{"compound": "trigonal NiZnInSn", "space_group": "P3m1", "method": "SevenNet-0 (machine-learned potential)", "isotropic shear modulus μ (Hill approximation) [GPa]": 18.19, "aggregate Young's modulus Y (VRH) [GPa]": 50.50, "elastic stiffness constant C11 [GPa]": 95.63, "elastic stiffness constant C12 [GPa]": 62.56, "elastic stiffness constant C13 [GPa]": 60.93, "elastic stiffness constant C33 [GPa]": 124.1}
{"compound": "SnAl7", "space_group": "P4/mmm", "system": "on the lattice of GaAl7", "method": "PET-OMAD-S (machine-learned potential)", "isotropic shear modulus μ (Hill approximation) [GPa]": 30.55, "aggregate Young's modulus Y (VRH) [GPa]": 83.15, "elastic stiffness constant C11 [GPa]": 146.8, "elastic stiffness constant C12 [GPa]": 70.78, "elastic stiffness constant C13 [GPa]": 83.14, "elastic stiffness constant C33 [GPa]": 129.1}
{"compound": "TiWSi4", "space_group": "Amm2", "method": "MACE-MPA-0 (machine-learned potential)", "remark": "doubtful: it relaxed to a cell whose proportions differ from the given one's by over 8%", "isotropic shear modulus μ (Hill approximation) [GPa]": 72.08, "aggregate Young's modulus Y (VRH) [GPa]": 184.8, "ν (Hill average)": 0.282, "speed of sound (longitudinal, polycrystalline) [km/s]": 5.859, "S-wave velocity of the polycrystalline material [km/s]": 3.227, "elastic Debye temperature θD [K]": 446.9}
{"compound": "rock-salt LaSe", "method": "PET-MAD-S 1.6 (machine-learned potential)", "isotropic shear modulus μ (Hill approximation) [GPa]": 33.09, "aggregate Young's modulus Y (VRH) [GPa]": 86.81, "elastic stiffness constant C11 [GPa]": 174.7, "elastic stiffness constant C12 [GPa]": 27.95, "elastic stiffness constant C44 [GPa]": 18.13, "ν (Hill average)": 0.312}
{"compound": "tetragonal Al2AsSb", "space_group": "P-4m2", "method": "PET-OMat-S (machine-learned potential)", "isotropic shear modulus μ (Hill approximation) [GPa]": 32.57, "aggregate Young's modulus Y (VRH) [GPa]": 82.18, "elastic stiffness constant C11 [GPa]": 106.8, "elastic stiffness constant C12 [GPa]": 22.94, "elastic stiffness constant C13 [GPa]": 42.30, "elastic stiffness constant C33 [GPa]": 87.75}
{"compound": "trigonal RuRh2Co3", "space_group": "P3m1", "method": "MACE-MPA-0 (machine-learned potential)", "isotropic shear modulus μ (Hill approximation) [GPa]": 116.9, "aggregate Young's modulus Y (VRH) [GPa]": 301.4, "elastic stiffness constant C11 [GPa]": 440.5, "elastic stiffness constant C12 [GPa]": 172.0, "elastic stiffness constant C13 [GPa]": 133.8, "elastic stiffness constant C33 [GPa]": 396.1}
{"compound": "Ta2Nb3C2N3", "space_group": "Amm2", "method": "SevenNet-0 (machine-learned potential)", "isotropic shear modulus μ (Hill approximation) [GPa]": 125.5, "aggregate Young's modulus Y (VRH) [GPa]": 328.4, "ν (Hill average)": 0.309, "speed of sound (longitudinal, polycrystalline) [km/s]": 6.621, "S-wave velocity of the polycrystalline material [km/s]": 3.483, "elastic Debye temperature θD [K]": 516.0}
{"compound": "KLaTi2O6", "space_group": "Fm-3m", "method": "DFT (PBE)", "isotropic shear modulus μ (Hill approximation) [GPa]": 104.3, "aggregate Young's modulus Y (VRH) [GPa]": 261.4, "elastic stiffness constant C12 [GPa]": 104.9, "elastic stiffness constant C44 [GPa]": 102.4, "S-wave velocity of the polycrystalline material [km/s]": 4.544}
{"compound": "monoclinic In4Ga3AlN8", "space_group": "Pm", "method": "GFN1-xTB (tight binding)", "isotropic shear modulus μ (Hill approximation) [GPa]": 37.08, "aggregate Young's modulus Y (VRH) [GPa]": 97.37}
{"compound": "rhombohedral GeSe", "method": "PET-MAD-S 1.6 (machine-learned potential)", "isotropic shear modulus μ (Hill approximation) [GPa]": 21.74, "aggregate Young's modulus Y (VRH) [GPa]": 52.89, "elastic stiffness constant C11 [GPa]": 83.32, "elastic stiffness constant C12 [GPa]": 20.72, "elastic stiffness constant C13 [GPa]": 24.61, "elastic stiffness constant C33 [GPa]": 25.37}
{"compound": "Hf2NbMo2C5", "space_group": "I4/mmm", "method": "PET-MAD-S 1.6 (machine-learned potential)", "isotropic shear modulus μ (Hill approximation) [GPa]": 135.0, "aggregate Young's modulus Y (VRH) [GPa]": 344.5, "elastic stiffness constant C11 [GPa]": 428.2, "elastic stiffness constant C12 [GPa]": 236.3, "elastic stiffness constant C13 [GPa]": 98.69, "elastic stiffness constant C33 [GPa]": 578.5}
{"compound": "Al5GaAs6", "space_group": "P31m", "method": "r2SCAN meta-GGA", "isotropic shear modulus μ (Hill approximation) [GPa]": 44.18, "aggregate Young's modulus Y (VRH) [GPa]": 110.8, "elastic stiffness constant C11 [GPa]": 140.2, "elastic stiffness constant C12 [GPa]": 50.05, "elastic stiffness constant C13 [GPa]": 33.93}
{"compound": "tetragonal TaNbPt6", "space_group": "P4/mmm", "method": "PET-OMat-S (machine-learned potential)", "isotropic shear modulus μ (Hill approximation) [GPa]": 73.14, "aggregate Young's modulus Y (VRH) [GPa]": 200.5, "elastic stiffness constant C11 [GPa]": 336.5, "elastic stiffness constant C12 [GPa]": 220.4, "elastic stiffness constant C13 [GPa]": 219.7, "elastic stiffness constant C33 [GPa]": 333.8}
{"compound": "orthorhombic MoAg", "space_group": "Cmmm", "method": "MACE-MPA-0 (machine-learned potential)", "isotropic shear modulus μ (Hill approximation) [GPa]": 45.67, "aggregate Young's modulus Y (VRH) [GPa]": 126.5, "ν (Hill average)": 0.385, "speed of sound (longitudinal, polycrystalline) [km/s]": 4.883, "S-wave velocity of the polycrystalline material [km/s]": 2.114, "elastic Debye temperature θD [K]": 278.9}
{"compound": "trigonal Ga5InAs6", "space_group": "P3m1", "method": "DFT (PBEsol)", "isotropic shear modulus μ (Hill approximation) [GPa]": 37.02, "aggregate Young's modulus Y (VRH) [GPa]": 93.59, "elastic stiffness constant C11 [GPa]": 121.1, "elastic stiffness constant C12 [GPa]": 42.49, "elastic stiffness constant C13 [GPa]": 34.18, "elastic stiffness constant C33 [GPa]": 131.2}
{"compound": "AgCu3Au2Sn2", "space_group": "Amm2", "method": "MACE-MPA-0 (machine-learned potential)", "isotropic shear modulus μ (Hill approximation) [GPa]": 14.58, "aggregate Young's modulus Y (VRH) [GPa]": 41.40, "ν (Hill average)": 0.419, "speed of sound (longitudinal, polycrystalline) [km/s]": 3.073, "S-wave velocity of the polycrystalline material [km/s]": 1.144, "elastic Debye temperature θD [K]": 149.4}